C dangling bond with three Si back-bonds and added NH2 near the SiO2 interface on the polar faces of 4H-SiC, d = 1.0 Å into 4H-SiC, interface 2: SiO2/C-face 4H-SiC(000-1) by r2SCAN (remark: one site in one model; shallow levels aren't counted; a lower structure may be missing; its depth differs with its charge) → stable charge state at the VBM of 4H-SiC 1 e, equilibrium charge state at EF = EC in 4H-SiC 0.00 e